[RPBE ΔSCF on r²SCAN+rVV10 geometries] pristine platinum (111) substrate, N atom (bonded to 2 C and Hf; one of 2 alike) of intact adsorbed Hf(NMe2)4, adsorbed at a surface density of 0.94 × 10¹⁴ per cm² (remark: its lab check passed, but had no case like this): N 1s core-level binding energy (CLBE, Fermi-level reference, aligned to one measured peak) = 397.42 eV
[HSE06] diamond cubic Si in Fd-3m, Pd on Si's site: most positive stable charge state = 1 e
[ωB97M-V/SMD//B3LYP-D4] aqueous H3PO4/H3O⁺ scission of the Si-O bond of Si(OH)2-O within the cyclic cluster Si(OH)2O(SiH2O)3, a SiO2 model, associative route in 1 M pre-associated etchant with 3 extra explicit solvent waters (remark: this method missed its lab check; in ωB97M-V/SMD it lies below a neighboring minimum, so is no barrier from that side): Gibbs free energy of the second transition state (H transfer) relative to the separated reactants at 25 °C = 61.7 kJ/mol
[r²SCAN+rVV10] O-covered Mo(110) (0.50 ML, threefold sites, 2×1), Cl atom (bonded to Mo, and to 2 Mo of the surface) of intact adsorbed MoOCl4, adsorbed at a surface density of 0.89 × 10¹⁴ per cm² (remark: partly dissociated, with a bond stretched by over 18%; at best metastable, as a reacted form is lower): interatomic distance between bonded Cl and Mo atoms = 2.76 Å, shortest Cl(adsorbate)–Mo(surface) bond length = 2.50 Å, max. Cl-Mo bond length (adsorbate-substrate) = 2.57 Å, height h above the top non-H atom of the adsorbate-free slab = 1.0 Å
[ωB97M-V/C-PCM//B3LYP-D4] the aqueous oxidation of the Si-H bond of SiH3-H by H2SO5, 3 further explicit waters, etchant at 1 mol/L, its parts already together, one-step oxidation (remark: this method missed its lab check; probably too high, as this functional overestimates saddles with a long O-O bond): free energy barrier from the separated reactants at 25 °C for forming Si–O and H–O bonds and breaking Si–H and O–O bonds with transfer of 2 H = 160.2 kJ/mol
[rev-vdW-DF2//r²SCAN+rVV10] uncovered Ru(0001) surface, reaction CoCp2 → Co(C5H5)* + C5H5* (dissociative adsorption), lateral cell area of 1.01 nm² (remark: r2SCAN+rVV10 missed its lab check on barriers; a lower path may exist; the saddle may be that of another motion): barrier height referenced to the adsorbed state = 0.65 eV, saddle-point energy relative to the separated reactants = -1.01 eV
[HISS] V_Si defect in the near-interface region of SiO2-on-Si0.5Ge0.5(001) with Si0.5Ge0.5 pseudomorphically strained to Si, d = 2.2 Å from interface 1 into Si0.5Ge0.5, Ge_2Si_2 coordination, Fermi level at the Si0.5Ge0.5 valence-band maximum, Si reference (remark: one site in one model; not converged with the cell's size; not checked against measurements): formation energy of the 0 charge state = 2.32 eV
[LAK with a full core hole on r²SCAN geometries] amorphous oxide with a metal composition of In:Ga:Zn = 1:1:4, O atom (of a hydroxyl; neighbours Zn at 1.99 Å (which has 4 O), In at 2.17 Å (6 O), Ga at 2.27 Å (5 O); H at 0.982 Å; 0.98 Å from the defect) at interstitial H (charge +1; as a hydroxyl; nearest metals Zn at 2.3 Å, Ga at 2.6 Å, Ga at 2.7 Å, In at 2.9 Å and Zn at 2.9 Å), broadened by 1 eV, energy scale aligned to the experimental peak of ZnO (remark: not checked against measurements; a learned potential made the glass): cross section at the 1st of 3 maxima in the O K-edge NEXAFS spectrum = 1.18 Mb, σ_abs at O K-edge peak 2 of 3 = 1.36 Mb, O K-edge absorption cross section at the 3rd of 3 peaks = 0.49 Mb
[r2SCAN] an extra K atom in amorphous HfO2, charge +1, mean over cells (remark: a learned potential made the glass): K Bader charge, transition-state configuration of migration = 0.76 e, net spin moment at the migration saddle point = 0.0 Bohr magnetons, nearest-neighbour distance of K at the migration saddle point = 2.26 Å, network deformation energy of the glass in the activated state of the diffusion hop = 2.62 eV
[r²SCAN molecular dynamics] pristine TiN(100), one impact of a neutral 25 eV Ar atom, incident along the normal, aimed at a point 0.1 Å from the highest Ti atom, on a line that passes 0.10 Å from Ti 0.2 Å below the top and 0.10 Å from N 2.2 Å below the top, slab at 0 K (remark: not checked against measurements; one trajectory, not a mean): substrate broken-bond count (final state) = 0.00
[r²SCAN+rVV10] a-InGaZnO4 with 6.9 surface OH sites per nm², band of the skeletal bend at N bonded to two C and Si (mixed with the skeletal bend at Si bonded to two C, N and O; one mode per cell) at the reacting site before the step O-H* + O-SiMe2(NMe2)* → (O)2SiMe2* + HNMe2 (earlier: SiMe2(NMe2)2 binds at O-H and loses NMe2 as HNMe2), A_cell = 1.2 nm² (remark: not checked against measurements; one small patch, and a learned potential made the glass): out-of-plane IR intensity per cell = 4.6 km/mol
[HSE06-D3(BJ)//r²SCAN+rVV10] hydroxylated wurtzite ZnO(0001) with 5.6×10¹⁴ cm⁻² bridging OH groups, reaction O-SnI3* + H2O → O-SnI2(OH)* + HI (co-reactant's ligand exchange; following O-H* + SnI4 → O-SnI3* + HI; the grafted Sn is bonded to two O of the surface; one surface proton has also moved), lateral cell area of 1.08 nm² (remark: not checked against measurements; other bonds change too; the polar slab has an unscreened field): energy change on going from the separated reactants to the separated products = 1.49 eV, ΔE_rxn from the separated reactants to the adsorbed products, prior to desorption = 0.92 eV, energy required to desorb the gaseous product = 0.57 eV
[ωB97X-D3(BJ)] transition state of the gas-phase abstraction Pt(CH3)3Cp + NH2 → Pt(CH2)(CH3)2Cp + NH3, on the doublet potential energy surface: d(C–H) of the breaking bond = 1.28 Å, C–H Mayer BO (bond being broken) = 0.62, length of the developing nitrogen–hydrogen bond = 1.33 Å, Mayer bond order of the forming N-H bond = 0.47
[B3LYP-D4/C-PCM] second transition state in the aqueous cleavage of the Si-H bond of SiH2(CH3)-H (a cluster model of hydrogen-rich SiC or SiCO) by HF2⁻, 3 further explicit waters, etchant at 1 mol/L, associative path; at this point: Si-H breaks and H transfer: interatomic distance r(Si-H) for the bond to the departing group = 1.775 Å, unsigned wavenumber of the imaginary mode = 477 cm-1
[PBEsol (partly with r²SCAN force constants) + T-matrix] zinc-blende indium monoarsenide, In-site C (CIn), charge state +1 (remark: not checked against measurements; the defect's scattering is probably a little low; a charged defect's resonance can depend on the cell's size; from a small supercell, whose images affect the defect strongly; the host's gap nearly or wholly closes in this functional): lowest phonon resonance frequency (sharp or broad resonance) in the scattering phase shifts = 2.5 THz
[r²SCAN+rVV10] aniline adsorbed on bare tetragonal SrTiO3(001), TiO2-ended, coverage 0.83 × 10¹⁴ cm⁻², molecular state (remark: the real surface's reconstruction is left out): surface distortion energy = 0.15 eV, deformation energy of the adsorbate = 0.03 eV, adsorbate-surface interaction energy relative to the deformed fragments = -1.70 eV, adsorption energy contribution from nonlocal vdW correlation = -0.46 eV
[HSE06] Zn2SnO4 in P4122, interstitial C, with the pure elements as reservoirs (remark: a lower state may be missing; not checked against measurements): defect formation energy E^f for a mid-gap Fermi level = 1.34 eV, ground-state defect charge for EF − EV = Eg/2 = 4 e, defect formation energy at the valence band maximum (q = +4) = -5.28 eV, defect formation energy at the valence band maximum (q = +2) = -0.93 eV, defect formation energy at the valence band maximum (q = 0) = 5.17 eV
[DD-PBE0 on HSE06 geometries] α-Al2O3 in R-3c, Mg on Al's site next to Si on Al's site, charge -1, spin 1/2, about C1 symmetry (remark: this charge is never the stable one): total net spin on aluminum atoms = 0.03 electrons, total net spin on magnesium atoms = 0.00 electrons, total net spin on oxygen atoms = 0.45 electrons, total net spin on silicon atoms = 0.52 electrons
[r2SCAN] amorphous oxide with a metal composition of In:Ga:Zn = 3:2:1, O atom (neighbours Ga at 1.82 Å (which has 5 O), Zn at 1.91 Å (4 O), Zn at 1.93 Å (5 O)), defect-free, melt-quenched sample 4 (remark: not checked against measurements; a learned potential made the glass): O 1s binding energy shift in the initial-state approximation, relative to the O mean in the pristine film = -0.23 eV
[G0W0@ωB97X-D3(BJ)//ωB97X-D3(BJ)] gaseous MnCp(CO)2(NH3), name: amminedicarbonyl(cyclopentadienyl)manganese (remark: not checked against measurements): vertical ionization energy from occupied level 19 (counted from the HOMO, degenerate levels as one) = 18.0 eV, vertical ionization energy from occupied level 20 (counted from the HOMO, degenerate levels as one) = 18.0 eV, vertical ionization energy from occupied level 21 (counted from the HOMO, degenerate levels as one) = 22.5 eV, vertical ionization energy from occupied level 22 (counted from the HOMO, degenerate levels as one) = 26.9 eV, vertical ionization energy from occupied level 23 (counted from the HOMO, degenerate levels as one) = 28.9 eV, vertical ionization energy from occupied level 24 (counted from the HOMO, degenerate levels as one) = 33.1 eV
[HISS] zinc-blende GaP in F-43m, interstitial Ga, net spin 0 μB at charge +1 and 1 μB at charge 0 (remark: one charge is never the lowest (negative U); other motions may carry the capture; one vibration describes it poorly; from an extrapolated curve; such barriers missed their lab check, and real ones can be far lower): Marcus barrier for hole capture in charge state 0 = 0.54 eV
[r²SCAN+rVV10] Ge_ad on free-standing ML 2H-MoSe2 (remark: not checked against measurements): formation energy when neutral (from diamond-structure Ge) = 2.82 eV
[harmonic transition-state theory on optB88-vdW//rev-vdW-DF2] surface decomposition of AlHI2* to AlHI* + I* on the Al termination of NiAl(100) (remark: the same calculation in rev-vdW-DF2 missed its lab check on barriers; the saddle has no imaginary mode on a rigid slab; an earlier saddle may be higher): log10(k1/s⁻¹), forward step, T = 200 °C = 12.5, log10(k1/s⁻¹), forward step, T = 300 °C = 12.5, log10(k1/s⁻¹), forward step, T = 400 °C = 12.5, common logarithm of the rate constant of the back reaction in s⁻¹ per site, at 300 °C and unit coverages = 10.0, common logarithm of the reaction probability per molecule striking the surface from the gas at 300 °C = 0.0
[rev-vdW-DF2//r²SCAN+rVV10] monolayer MoS2 + 1.4 H/nm² adsorbed, reaction 1/2 H2(g) → H(surface), A = 1.40 nm² per surface cell (remark: not checked against measurements): mean reaction energy between zero coverage and this coverage = 1.30 eV
[HSE06 on r²SCAN+rVV10 geometries] Mg/Sn co-doped rocksalt GaN with 8.33% Mg and 8.33% Sn on the cation sites, 0 GPa, Ga40Mg4Sn4N48 quasirandom supercell, single configuration (remark: not checked against measurements): E_VBM − E_VBM(wurtzite), aligned at the anions = 0.00 eV, LUMO level relative to the wurtzite phase's LUMO, aligned at the anions = -0.30 eV
[PBEsol] OH-terminated α-cristobalite SiO2(101) with 4.9 single Si-OH groups per nm², band of the O-H stretch of weakly hydrogen-bonded OH bonded to Si (the higher in wavenumber of 2 such; 2 modes per cell) at the reacting site before the step O-HfCl3* + O → O-HfOCl2* + Cl (earlier: HfCl4 binds at O-H and loses Cl as HCl), A_cell = 1.6 nm² (remark: not checked against measurements; rough, from few k-points): total in-plane IR intensity per cell (both components added) = 660 km/mol
[HSE06] wurtzite AlN in P63mc, Sc on Al's site next to Zr on Al's site, charge -1, spin 1, about Cs symmetry, nucleus: Sc with 4 N at 2.07 to 2.13 Å, part of the defect, 2.79 Å from the atom with the most spin (remark: transition-metal guests' couplings missed their lab check; the orbital term is left out, and may be large): A(⁴⁵Sc) principal value of smallest magnitude = -3.72 MHz, principal ⁴⁵Sc hyperfine coupling constant (second largest in magnitude) = -10.5 MHz, largest-magnitude principal value of the ⁴⁵Sc hyperfine tensor = 14.6 MHz, core contribution to the ⁴⁵Sc Fermi contact term = -28.9 MHz
[r2SCAN] interstitial H near the interface of ZrO2/SiO2 on Si(001), 1.4 Å into the amorphous SiO2 from interface 2, the first interface of SiO2 with ZrO2, bonded to 1 O at charge +1, bonded to 3 Zr at charge -1, Fermi level at the VBM of Si, against H2 molecules (remark: one site in one model; its depth differs with its charge; not checked against measurements): formation energy of the -1 charge state = 1.16 eV
[r²SCAN+rVV10] bare Ir(111), band of the antisymmetric C-H stretch of CH3 bonded to C (one mode per cell) at the reacting site after the step Pt(MeCp)Me3 → Pt(MeCp)Me2* + Me*, 1.0 nm² cell (remark: such values missed their lab check in r2SCAN+rVV10; other bonds also changed, which the equation doesn't show; the product may have lower forms): harmonic frequency ω = 3106 cm-1, anharmonic vibrational frequency in the Morse approximation = 2977 cm-1, harmonic frequency of the deuterated isotopologue (D replacing H) = 2304 cm-1
[r²SCAN+rVV10//rev-vdW-DF2] W(110) surface reaction step Al(CH3)3F(s) + WF5(s) → Al(CH3)2F(s) + W(CH3)F5(s), with (s) denoting an adsorbed surface species (remark: this method puts whole depositions too far uphill; a pose with a barely broken bond is lower; a bond is so stretched that an adsorbate may be little more than its pieces): reaction energy at infinite separation of the adsorbed species = 0.11 eV
[PW6B95-D3(BJ)//ωB97X-D3(BJ)] gas-phase protolysis Ni(acac)2 + HN(CH3)2 → Ni(N(CH3)2)(acac) + Hacac, Hacac: acetylacetone (enol), acac: acetylacetonate (remark: the same calculation in ωB97M-V missed its lab check on transition metals' reaction enthalpies; a ground state's spin is unsure): ΔH_rxn at 298 K = 109.3 kJ/mol
[r²SCAN+rVV10] clean C54-TiSi2(001), Cl atom (bonded to Ti of the surface; one of 2 alike) of reacted SnCl4 (split into Cl2Sn (on Si and Ti) and 2 × Cl (on Ti)), adsorbed at a surface density of 0.64 × 10¹⁴ per cm² (remark: the thin slab distorts; the surface is metastable, as it has a lower form; other products may be lower): adsorbate–substrate bond distance d(Cl–Ti) = 2.26 Å, height h above the top non-H atom of the adsorbate-free slab = 2.3 Å